PBEsol on r2SCAN geometries predicts that an extra Al atom in amorphous Ru46W28N26 (relaxed from the largest voids, mean over sites) (remark: not checked against measurements; a learned potential made the glass; the glass settled further at some sites) has a formation energy with μ_Al = E(bulk Al) of -0.68 eV.